Simulation summary

[r2SCAN+U ΔSCF, scaled to measurement] LaMgAlSiN4 in I-4: estimated E_abs (Ce³⁺, lowest 4f→5d) = 2.58 eV
[DFT (r2SCAN)] Y2ZnF8 in P21/c: mean atomic volume = 12.3 Å³/atom
[r2SCAN+rVV10] RaCO3 in Pmmn: theoretical density = 6.78 g/cc, formation energy ΔE_cp relative to the most competing phases = 14 meV per atom, E_coh per atom = 5.97 eV/atom
[DFT (r2SCAN)] SrMg2AlN3 in Pbca: heat of formation = -1.08 eV/atom